{"compound": "cluster of 6 Sb atoms on the bare (0001) surface of α-Al2O3", "system": "no chemical reaction with the support", "method": "HSE06+D3(BJ)//r2SCAN+rVV10", "remark": "the same calculation in r2SCAN+rVV10 missed its lab check; the flat form isn't level", "energy of the heaped or upright form less the flat-lying form [eV]": -0.80}